When Ba5Sr [Cmmm] is calculated with r2SCAN, the principal EFG component Vzz at the Sr site is 1.17 ×10²¹ V/m², the EFG asymmetry (Sr) is 0.44, the Sr NQCC (absolute value) is 8.62 MHz and the highest pure quadrupole resonance frequency of strontium is 1.41 MHz.